First-principles data

Formula; Symmetry; System; Theory; Remark; Volume [A^3/atom]
Cu4CdHgSn2Te8; Amm2; at 4 GPa; PET-OMAD-S (machine-learned potential); -; 27.6
In2SnGeGa2Se6; Amm2; ε_biax = +1.5% in the (001) plane; DFT (PBEsol); -; 23.4
Ti2ZrSe5Te; P3m1; ε_biax = +3% in the (0001) plane; r2SCAN+rVV10; -; 25.3
Ga3AlTeSe3; P3m1; -; PET-OMAD-S+D3(BJ) (machine-learned potential); -; 24.3
Co2NiSn; P4/mmm; -; DFT (r2SCAN); doubtful: it relaxed to a cell whose proportions differ from the given one's by over 8%; 13.0
RuNiCuAl; P4mm; -; DFT (PBEsol); -; 12.2
HfNi4Li; F-43m; -; r2SCAN+rVV10; -; 12.3
NpS; Fm-3m; -; DFT (LDA); -; 19.3
HfZrMoO6; Cm; -; PET-OMat-S (machine-learned potential); -; 11.5
La2Ir3CuGa4; P-4m2; -; PET-OMAD-S (machine-learned potential); -; 18.4
V4Si2CN; P-3m1; -; DFT (LDA); -; 10.8
UFeS3; Cmcm; -; hybrid DFT (HSE06); doubtful: it relaxed to a cell whose proportions differ from the given one's by over 8%; 19.5
Co4Pd3Fe2; C2/m; -; PET-OMat-S (machine-learned potential); -; 12.7
Sc4AgZn2Al; C2/m; R-3m ordering; DFT (PBEsol); -; 18.6
AgCd5; I4/mcm; -; hybrid DFT (HSE06); -; 22.5
GePb4C4Sn; I-4; -; DFT (PBEsol); -; 19.9
tin carbide (SnC); P63mc; -0.8% [11-20] uniaxial strain; SevenNet-0 (machine-learned potential); -; 16.4
AlB2N2P; P3m1; at 6 GPa; DFT (r2SCAN); -; 9.2
RbCrVCl6; P-31m; -; DFT (r2SCAN); -; 28.3
9R-barium metasilicate; -; ε_biax = +1.5% in the (0001) plane; DFT (PBEsol); -; 12.0
Cs3H2F; Fmmm; -; SevenNet-0 (machine-learned potential); -; 32.2
HfCoIn5; P4/mmm; -; DFT (PBEsol); -; 20.3
Ba3Sr5Ti8O24; P4/mmm; +1.5% biaxial strain in the (110) plane; rigid-ion Morse (force field); -; 12.6
YCuO3; R-3c; ε_biax = +0.8% in the (0001) plane; hybrid DFT (HSE06); -; 10.7
C2I4O2Pt2; C2/c; at 2 GPa; r2SCAN+rVV10; -; 25.0
Ti9Al3CN2; P-3m1; -; hybrid DFT (HSE06); -; 13.9
MgScAu4Zn2; R3m; R3m-ordered, unlike-pair fraction 50%; DFT (r2SCAN); -; 17.1
WVSi3C5; P3m1; -; DFT (PBEsol); -; 11.0
TaAu5; P4/mmm; -; PET-OMat-S (machine-learned potential); -; 17.9
ScCu2O4; I41/a; -; DFT (r2SCAN); -; 9.9
LiIr2CuO6; R3; -; MACE-MPA-0 (machine-learned potential); -; 10.3
GaAl6Sb4As3; R3m; ε_biax = -1.5% in the (0001) plane; DFT (r2SCAN); -; 25.9